Calculated properties

| crystal | symmetry | case | functional | result |
|---|---|---|---|---|
| HfNb2WP4 | Pmm2 | - | HSE06 | N(E) within ~0.2 eV of EF 0.196 states/eV per atom |
| orthorhombic Ag8CuNi | Cmmm | -3% biaxial strain in the (001) plane | HSE06 | N(E) within ~0.2 eV of EF 0.256 states/eV per atom; mean in-plane stress σ∥ (positive = tensile) -3.770 GPa |
| rhombohedral CdHg2Mn2O5 | R3m | on the lattice of CdHg2Zn2O5 | r²SCAN | N(E) within ~0.2 eV of EF 0.182 states/eV per atom; spin polarisation of the electronic states near the Fermi level 56.91 %; maximum local spin moment 3.962 Bohr magnetons |
| tetragonal Mg2HfZrCu4 | P4/mmm | - | HSEsol+SOC | N(E) within ~0.2 eV of EF 0.338 states/eV per atom |
| tetragonal TiNbVBi | I4/mmm | -0.5% biaxial strain in the (100) plane | optB88-vdW | N(E) within ~0.2 eV of EF 0.837 states/eV per atom |
| Ti2Te | P63/mmc | on the lattice of Pt2Te | SOGGA | N(E) within ~0.2 eV of EF 1.266 states/eV per atom; spin polarisation of the electronic states near the Fermi level 3.03 %; maximum local spin moment 0.532 Bohr magnetons |
| rhombohedral CaTiSb2 | R3m | - | PBEsol | N(E) within ~0.2 eV of EF 0.446 states/eV per atom; average Fermi velocity 3.950 10⁵ m/s |
| rhombohedral Pd2CuSn4 | R-3m | -0.8% biaxial strain in the (10-10) plane | HSE12 | N(E) within ~0.2 eV of EF 0.276 states/eV per atom; ΔE vs. the undeformed cell 1.032 meV/atom; mean in-plane stress σ∥ (positive = tensile) -0.998 GPa |
| NbNi3 | Pmmn | +1.6% biaxial strain in the (010) plane, other dimensions held | r²SCAN | N(E) within ~0.2 eV of EF 0.638 states/eV per atom; ΔE vs. the undeformed cell 9.904 meV/atom; mean in-plane stress σ∥ (positive = tensile) 7.890 GPa |
| rhombohedral MoB3 | R-3m | +2.4% biaxial strain in the (0001) plane, other dimensions held | PBEsol | N(E) within ~0.2 eV of EF 0.123 states/eV per atom; ΔE vs. the undeformed cell 22.47 meV/atom; mean in-plane stress σ∥ (positive = tensile) 15.75 GPa |
| B19 WIr | - | - | LDA | N(E) within ~0.2 eV of EF 0.625 states/eV per atom; average Fermi velocity 5.473 10⁵ m/s |
| tetragonal BaLiMg2 | P4/mmm | - | MS0 | N(E) within ~0.2 eV of EF 1.022 states/eV per atom; average Fermi velocity 3.884 10⁵ m/s |